pristine RuAl (110) facet, surface Ru atom (bonded to 6 Al and 4 Ru, and to Cl and Hf of the adsorbate; 0.2 Å above the adsorbate-free surface's top heavy atom) beside reacted HfCl4 (split into Cl3Hf (on Al and Ru) and Cl (on Al and Ru)), 1.00 nm⁻² coverage | PBEsol ΔSCF on r2SCAN+rVV10 geometries (remark: its lab check passed, but had no case like this; other products may be lower) | Ru 3d5/2 core-level shift with respect to the substrate line: 0.15 eV